DFT results

We ran DFT (r2SCAN) on a missing As atom near the interface of Al2O3 on In0.5Ga0.5As(001) terminated by cations (interface 1 (cation-terminated upper (001) face of In0.5Ga0.5As under Al2O3), 7.9 Å into In0.5Ga0.5As) (remark: one site in one model; one charge is only metastable; the same calculation in HSE06 missed its lab check) and found that its thermodynamic charge transition level ε(+1/0) referenced to the In0.5Ga0.5As valence band maximum is 0.49 eV, its thermodynamic charge transition level ε(+1/-1) referenced to the In0.5Ga0.5As valence band maximum is 0.47 eV, its thermodynamic charge transition level ε(0/-1) referenced to the In0.5Ga0.5As valence band maximum is 0.45 eV and its thermodynamic charge transition level ε(-1/-2) referenced to the In0.5Ga0.5As valence band maximum is 0.86 eV.